{"compound": "V2Ni9Ge", "space_group": "P4/mmm, #123", "system": "neutral vanadium-site vacancy (v_V), 48-site supercell", "method": "DFT-r2SCAN", "density of states within about 0.4 eV of the Fermi energy [states/eV per atom]": 0.794, "spin polarization near E_F [%]": 11.73, "M_tot per cell [μ_B]": 1.212, "max. atomic spin moment m_s [μ_B]": 0.387}
{"compound": "Ta4VMo", "space_group": "P4/mmm", "system": "(110) surface, 9.0 Å film", "method": "DFT-PBEsol", "remark": "doubtful", "density of states within about 0.2 eV of the Fermi energy [states/eV per atom]": 1.065}